Simulation summary

[MACE-MPA-0 (machine-learned potential)] RhAg3Pd2 (P4/mmm): minimum optical phonon frequency ω_min at the Γ point (imaginary modes negative) = 58.51 cm-1
[rVV10] InB2P3 (P63/m, #176): minimum optical phonon frequency ω_min at the Γ point (imaginary modes negative) = -54.76 cm-1
[MACE-MPA-0 (machine-learned potential)] UPdSb (P63/mmc): minimum optical phonon frequency ω_min at the Γ point (imaginary modes negative) = -33.54 cm-1
[MACE-MPA-0 (machine-learned potential)] ZrB2C (R-3m, #166), keeping the UB2C lattice: minimum optical phonon frequency ω_min at the Γ point (imaginary modes negative) = -103.5 cm-1
[PET-OMat-S+D3(BJ) (machine-learned potential)] C3H6N8O (P21/c, #14), 1 GPa: minimum optical phonon frequency ω_min at the Γ point (imaginary modes negative) = 51.61 cm-1
[DFT-PBEsol] Ti2Fe2Rh2GaAl (P-4m2, #115): minimum optical phonon frequency ω_min at the Γ point (imaginary modes negative) = 148.3 cm-1
[PET-MAD-S 1.6 (machine-learned potential)] La2Pt4InSn3 (P-4m2): minimum optical phonon frequency ω_min at the Γ point (imaginary modes negative) = -44.87 cm-1
[HSE06+D3] COS (R3m, #160), 1 GPa: minimum optical phonon frequency ω_min at the Γ point (imaginary modes negative) = 110.6 cm-1
[MACE-MPA-0 (machine-learned potential)] BeCdGe2As4 (I-4): minimum optical phonon frequency ω_min at the Γ point (imaginary modes negative) = 63.57 cm-1
[DFT (r2SCAN)] Fe2Mn (Cmcm, #63): minimum optical phonon frequency ω_min at the Γ point (imaginary modes negative) = 124.2 cm-1
[DFT-PBEsol] InScN2 (P-3m1): minimum optical phonon frequency ω_min at the Γ point (imaginary modes negative) = 112.9 cm-1
[PET-OMat-S (machine-learned potential)] Pb2TiBiSe6 (R-3): minimum optical phonon frequency ω_min at the Γ point (imaginary modes negative) = -56.91 cm-1
[DFT-PBEsol] In2Al3P5 (R3m): minimum optical phonon frequency ω_min at the Γ point (imaginary modes negative) = 44.64 cm-1
[PET-OMat-S+D3(BJ) (machine-learned potential)] NaBaZnSb (F-43m): minimum optical phonon frequency ω_min at the Γ point (imaginary modes negative) = 69.88 cm-1
[hybrid DFT (HSE06)] SrAuGe3 (I4mm, #107): minimum optical phonon frequency ω_min at the Γ point (imaginary modes negative) = 73.02 cm-1
[DFT (r2SCAN)] HfCdGa2 (P4/mmm, #123): minimum optical phonon frequency ω_min at the Γ point (imaginary modes negative) = 100.4 cm-1
[DFT-PBEsol] NaLaZr2O6 (R3, #146): minimum optical phonon frequency ω_min at the Γ point (imaginary modes negative) = 111.0 cm-1, mean high-frequency relative permittivity = 4.776, isotropically averaged refractive index n(λ → ∞) = 2.185, ne − no = -0.052
[PET-OMat-S (machine-learned potential)] Re5Fe (Cmmm, #65): minimum optical phonon frequency ω_min at the Γ point (imaginary modes negative) = 91.53 cm-1
[DFT (r2SCAN)] InBN2 (R3m, #160): minimum optical phonon frequency ω_min at the Γ point (imaginary modes negative) = 82.68 cm-1
[SevenNet-0 (machine-learned potential)] RhIrAl (Fmmm, #69): minimum optical phonon frequency ω_min at the Γ point (imaginary modes negative) = -121.3 cm-1
[PET-MAD-S 1.6 (machine-learned potential)] Ga3Al5N7P (P3m1): minimum optical phonon frequency ω_min at the Γ point (imaginary modes negative) = 61.20 cm-1
[PET-OMAD-S (machine-learned potential)] ScSn2N3 (P-3m1): minimum optical phonon frequency ω_min at the Γ point (imaginary modes negative) = -474.8 cm-1
[DFT (r2SCAN)] α-Na2UO4, [010], [100] shear strain component = +4.5%: minimum optical phonon frequency ω_min at the Γ point (imaginary modes negative) = 57.61 cm-1, mean high-frequency relative permittivity = 3.581, isotropically averaged refractive index n(λ → ∞) = 1.892
[MACE-MPA-0 (machine-learned potential)] Co6PdNi5 (Immm): minimum optical phonon frequency ω_min at the Γ point (imaginary modes negative) = 128.5 cm-1